DFT-r2SCAN gives a-HfO2/a-InGaZnO4 interface with a nearby oxygen vacancy (1.9 Å into the a-HfO2 from interface 1) (remark: one site in one model; shallow levels aren't counted; includes a wider rearrangement of the stack; a lower structure may be missing) a thermodynamically stable charge state for all Fermi levels in the gap of amorphous InGaZnO4 of 2 e. r2SCAN+rVV10//rev-vdW-DF2 gives breakdown of CCHCHCHCO already adsorbed on rhodium (111) into CHCHCHC* and CO* (remark: not checked against measurements; the slab's lower magnetic state isn't used) an energy of reaction with all species adsorbed separately of -0.68 eV. a collision-limit estimate on ωB97M(2)//PBE0-D3(BJ) gives the gas-phase reaction Ru(Me-amd)2(CO)2 → Ru(Me-amd)(CO)2 + Me-amd (Me-amd: N,N'-dimethylacetamidinato) (remark: not checked against measurements) a log10 of the upper limit to the high-pressure-limit rate constant (s⁻¹) at 200 °C of -14.9, a log10 of the upper limit to the high-pressure-limit rate constant (s⁻¹) at 300 °C of -8.5 and a log10 of the upper limit to the high-pressure-limit rate constant (s⁻¹) at 400 °C of -3.9. rev-vdW-DF2 gives adsorbed SiHCl2 on the Si-terminated (111) surface of C54-phase TiSi2 at a preadsorbed Si coverage of 8.8 atoms nm⁻² (A = 1.36 nm²) a shortest Si_ads–Si_surf distance of 2.33 Å, a largest Cl-Si bond length inside the adsorbate of 2.07 Å and a silicon–hydrogen bond length in the adsorbate of 1.49 Å. PBE0-D3(BJ)//ωB97X-D3(BJ) predicts that the gas-phase dissociative electron attachment e⁻ + SiMe2(OMe) → SiMe(OMe)⁻ + CH3 (remark: not checked against measurements) has a thermochemical threshold at 0 K of 2.11 eV. r2SCAN-D4//ωB97X-D3(BJ) predicts that the reaction HfCl(NH3)(g) → Hf(NH3)(g) + Cl(g) (remark: not checked against measurements) has a 0 K bond dissociation energy of 5.59 eV. transition-state theory on ωB97M-V//r2SCAN+rVV10 predicts that 1,2,4-triazole adsorbed on methylated amorphous SiO2 (a model of SiOCH), with 2.8 Si-CH3 and 1.4 OH per nm² (1.45 nm² cell) (remark: not checked against measurements; one patch of a glass that a learned potential made; the slab may have a lower form) has an Arrhenius desorption activation energy of the intact molecule at 250 °C of 0.89 eV, a log10(k_des/s⁻¹) for molecular desorption at 150 °C of 6.7, a log10(k_des/s⁻¹) for molecular desorption at 250 °C of 8.7, a log10(k_des/s⁻¹) for molecular desorption at 350 °C of 10.1 and a log10(k_des/s⁻¹) for molecular desorption at 450 °C of 11.0. TASK on r2SCAN geometries predicts that ZnO (P63mc) at a doping level of 1.2×10²¹ cm⁻³ (2.78% substitution of Zn by Zr) (regularly spaced neutral dopants, constrained to the pristine r2SCAN cell, no SO coupling) (remark: not checked against measurements) has a dopant scattering strength for electrons 1.05 eV from the band edge at scattering vector 0.60 Å⁻¹, as rms matrix element times cell volume of 29 eV Å³. rev-vdW-DF2//r2SCAN+rVV10 predicts that the reaction O-H* + SiMe3(NMe2) → O-SiMe3* + HNMe2 (SiMe3(NMe2) = (dimethylamino)trimethylsilane) on a-InGaZnO4 slab with 6.9 surface OH per nm² (supercell area of 1.16 nm²) (remark: r2SCAN+rVV10 missed its lab check on barriers; one patch of a glass that a learned potential made; the slab has a lower form) has an activation energy from the adsorbed state of 0.60 eV and a transition-state energy relative to the separated reactants of -0.29 eV. ωB97M-V/SMD//B3LYP-D4 with no outer waters predicts that the aqueous conversion of [Fe(C7H6N2)(OH)(H2O)4]²⁺ (octahedral, sextet, ligand bound by 1 ring N, protonated at ring N) to [Fe(C7H6N2)(OH)(H2O)3]²⁺ (trigonal bipyramidal, sextet, ligand bound by 1 ring N, protonated at ring N) (balanced by liquid water; ligand, in any protonation state: benzimidazole) (remark: not checked against measurements) has a standard-state Gibbs free energy change (25 °C) of 21.0 kJ mol⁻¹. a collision-limit estimate on r2SCAN-D4//PBE0-D3(BJ) gives the gas-phase reaction SbMe2 → SbMe + Me (remark: not checked against measurements) a log10 of the upper limit to the high-pressure-limit rate constant (s⁻¹) at 200 °C of -5.6, a log10 of the upper limit to the high-pressure-limit rate constant (s⁻¹) at 300 °C of -1.7 and a log10 of the upper limit to the high-pressure-limit rate constant (s⁻¹) at 400 °C of 1.1. a collision-limit estimate on ωB97M-V//PBE0-D3(BJ) predicts that the gas-phase reaction ZrCl3(acac) → ZrCl2(acac) + Cl (acac: acetylacetonato) (remark: not checked against measurements) has a log10 of the upper limit to the high-pressure-limit rate constant (s⁻¹) at 200 °C of -29.9, a log10 of the upper limit to the high-pressure-limit rate constant (s⁻¹) at 300 °C of -21.8 and a log10 of the upper limit to the high-pressure-limit rate constant (s⁻¹) at 400 °C of -16.1. ωB97X-D3(BJ) gives gaseous Mo(NtBu)2F2⁻ (doublet, anion of: bis(tert-butylimido)difluoromolybdenum) a Mo–N distance (center to ligand) of 1.748 Å, a Mo–F distance (center to ligand) of 1.967 Å, a F–Mo–F interatomic angle of 85 deg, a F–Mo–N valence angle of 114 deg and a N–Mo–N interatomic angle of 113 deg. HSE06 ΔSCF on r2SCAN+rVV10 geometries predicts that an In atom (bonded to 2 C, and to N of the surface) of intact adsorbed InMe3 on bare β-Si3N4(0001) (coverage 0.67 per nm²) (remark: its lab check passed, but had no case like this; the surface is metastable, as it has a lower form; partly dissociated, with a bond stretched by over 18%; its calibration, in a metal, may not carry over; at best metastable, as a reacted form is lower) has an In 3d5/2 core-level binding energy (CLBE, from the surface's pre-adsorption vacuum level, aligned to one measured peak) of 450.92 eV. LC-ωPBE-D3(BJ)/SMD//B3LYP-D4 predicts that Ga(OH)2(H2O)–PH2 + H2O (aqueous Ga–P cleavage, GaP cluster model) (hydrolysis pathway, in pure water, 4 extra water molecules treated explicitly) (remark: this method missed its lab check; the change with temperature is unreliable; the metal has fewer neighbors than in many solids, so may react far more easily than its film; the metal may hold too few waters; ωB97M-V's barriers on metals are below measured ones) has a log₁₀(k_TST/s⁻¹) per bond (pure H₂O, 80 °C) of 3.8 and a log₁₀(k_TST/s⁻¹) per bond (pure H₂O, 160 °C) of 3.6. ωB97M-V/SMD//B3LYP-D4 with no outer waters gives [Co(C2H4NO2)(H2O)4]⁺ in aqueous solution (octahedral, quartet, ligand bound by 1 amine N and 1 carboxyl O; ligand, in any protonation state: glycinate) a Co charge in Knizia's intrinsic atomic orbital scheme of 1.41 e, an intrinsic atomic orbital charge on the glycinate ligand of -0.74 e, a mean q_IAO per H₂O ligand of 0.08 e, a q_IAO(most positive H) of 0.434 e and an atomic spin population of cobalt of 2.78.